{"formula": "FeNi", "sg": "P-6m2", "case": "-2.4% uniaxial strain along [1-100]", "xc": "PBEsol", "remark": "doubtful", "density of states within about 0.2 eV of the Fermi energy [states/eV per atom]": 0.892}
{"formula": "Zn3SnTe4", "sg": "P4/mmm", "xc": "PBE", "remark": "doubtful", "density of states within about 0.2 eV of the Fermi energy [states/eV per atom]": 0.329}
{"formula": "SnZrHfS6", "sg": "P3m1", "case": "at 2 GPa", "xc": "r2SCAN", "density of states within about 0.2 eV of the Fermi energy [states/eV per atom]": 0.371}
{"formula": "hcp Ag", "sg": "P6_3/mmc", "case": "+1% uniaxial strain along [0001]", "xc": "PBEsol", "density of states within about 0.2 eV of the Fermi energy [states/eV per atom]": 0.296}